Relaxed structures from a DFT study of these cases:
- Ta in place of one Si atom 0.4 Å below the Sc-terminated ScSi(010) surface; axes c < a < b
- Ta in place of one Si atom 2.1 Å below the Sc-terminated ScSi(010) surface; axes c < a < b
- Ta in place of one Si atom 5.4 Å below the Sc-terminated ScSi(010) surface; axes c < a < b

They can include metastable forms, forms that only their symmetry keeps from distorting, and reference structures, such as a clean host or a free molecule. Many lattices were held, and may come from another functional. Learned potentials proposed many of the starting structures, and made any amorphous part.

A slab (24 Sc, 23 Si and 1 Ta atoms), relaxed in rev-vdW-DF2 with the first 16 atoms held:
48
Lattice="7.9506 0 0 -3.9753 7.3165 0 0 0 26.1" pbc="T T F"
Sc 1.988 2.744 5.5
Sc 5.963 2.744 5.5
Sc -1.988 6.402 5.5
Sc 1.988 6.402 5.5
Si 0 0.915 6.062
Si 3.975 0.915 6.062
Si 0 4.573 6.062
Si 3.975 4.573 6.062
Si 0 2.744 7.682
Si 3.975 2.744 7.682
Si 0 6.402 7.682
Si 3.975 6.402 7.682
Sc 1.988 0.915 8.244
Sc 5.963 0.915 8.244
Sc -1.988 4.573 8.244
Sc 1.988 4.573 8.244
Sc -0.001 2.746 10.433
Sc 3.974 2.742 10.433
Sc -0.001 6.402 10.432
Sc 3.974 6.402 10.431
Si 1.982 0.914 10.997
Si 5.966 0.914 10.997
Si -1.994 4.573 10.996
Si 1.991 4.573 10.996
Si 1.986 2.744 12.608
Si 5.961 2.744 12.608
Si -2.001 6.401 12.606
Si 1.999 6.402 12.606
Sc -0.001 0.925 13.206
Sc 3.974 0.906 13.166
Sc -0.001 4.581 13.166
Sc 3.974 4.562 13.206
Sc 1.986 2.743 15.366
Sc 5.961 2.743 15.366
Sc -1.986 6.401 15.365
Sc 1.983 6.401 15.365
Si 3.974 0.93 15.898
Si -0.002 4.556 15.898
Si -0.001 0.816 16.039
Si 3.974 4.669 16.039
Si -0.002 6.4 17.538
Si -0.002 2.696 17.57
Si 3.974 2.788 17.569
Sc 2.037 0.925 18.036
Sc 5.91 0.925 18.036
Sc -1.938 4.559 18.036
Sc 1.935 4.559 18.036
Ta 3.974 6.401 18.027

A slab (24 Sc, 23 Si and 1 Ta atoms), relaxed in rev-vdW-DF2 with the first 16 atoms held:
48
Lattice="7.9506 0 0 -3.9753 7.3165 0 0 0 26.1" pbc="T T F"
Sc 1.988 2.744 5.5
Sc 5.963 2.744 5.5
Sc -1.988 6.402 5.5
Sc 1.988 6.402 5.5
Si 0 0.915 6.062
Si 3.975 0.915 6.062
Si 0 4.573 6.062
Si 3.975 4.573 6.062
Si 0 2.744 7.682
Si 3.975 2.744 7.682
Si 0 6.402 7.682
Si 3.975 6.402 7.682
Sc 1.988 0.915 8.244
Sc 5.963 0.915 8.244
Sc -1.988 4.573 8.244
Sc 1.988 4.573 8.244
Sc -0.001 2.743 10.419
Sc 3.974 2.741 10.436
Sc -0.001 6.4 10.44
Sc 3.974 6.39 10.441
Si 1.979 0.898 10.99
Si 5.969 0.898 10.99
Si -1.99 4.581 11.001
Si 1.987 4.581 11.001
Si 1.977 2.741 12.556
Si 5.97 2.741 12.556
Si -1.997 6.397 12.637
Si 1.994 6.397 12.637
Sc -0.002 0.911 13.189
Sc 3.974 0.932 13.188
Sc -0.002 4.58 13.187
Sc 3.973 4.535 13.299
Sc 1.82 2.763 15.264
Sc 6.126 2.763 15.264
Sc -2.029 6.421 15.424
Sc 2.023 6.421 15.424
Si 3.973 1.152 15.931
Si -0.003 0.897 15.99
Si -0.003 4.692 15.981
Ta 3.972 3.838 16.605
Si -0.004 2.822 17.551
Si 3.972 6.421 17.606
Si -0.003 6.548 17.578
Sc 2.082 1.133 18.06
Sc 5.862 1.132 18.06
Sc -1.919 4.654 18.223
Sc 1.912 4.654 18.223
Si 3.972 2.885 19.001

A slab (24 Sc, 23 Si and 1 Ta atoms), relaxed in rev-vdW-DF2 with the first 16 atoms held:
48
Lattice="7.9506 0 0 -3.9753 7.3165 0 0 0 26.1" pbc="T T F"
Sc 1.988 2.744 5.5
Sc 5.963 2.744 5.5
Sc -1.988 6.402 5.5
Sc 1.988 6.402 5.5
Si 0 0.915 6.062
Si 3.975 0.915 6.062
Si 0 4.573 6.062
Si 3.975 4.573 6.062
Si 0 2.744 7.682
Si 3.975 2.744 7.682
Si 0 6.402 7.682
Si 3.975 6.402 7.682
Sc 1.988 0.915 8.244
Sc 5.963 0.915 8.244
Sc -1.988 4.573 8.244
Sc 1.988 4.573 8.244
Sc -0.002 6.402 10.411
Sc 3.973 6.402 10.411
Sc 0.026 2.744 10.475
Sc 3.946 2.744 10.475
Si 1.986 0.893 10.998
Si 5.96 0.922 11.014
Si -1.99 4.567 11.013
Si 1.986 4.595 10.998
Si 5.96 2.745 12.624
Si -1.991 6.43 12.584
Si 1.985 6.376 12.584
Ta 1.983 2.744 12.758
Sc -0.045 0.867 13.222
Sc 4.013 0.869 13.222
Sc -0.045 4.622 13.222
Sc 4.013 4.621 13.221
Sc 5.96 2.746 15.424
Sc -1.991 6.435 15.39
Sc 1.984 6.374 15.39
Sc 1.984 2.746 15.569
Si -0.021 0.903 16.012
Si 3.99 0.903 16.012
Si -0.021 4.59 16.012
Si 3.99 4.59 16.012
Si -0.028 2.746 17.686
Si 3.996 2.746 17.686
Si -0.003 6.405 17.667
Si 3.972 6.405 17.667
Sc 1.984 0.92 18.068
Sc 5.959 0.899 18.084
Sc -1.991 4.594 18.084
Sc 1.984 4.572 18.068
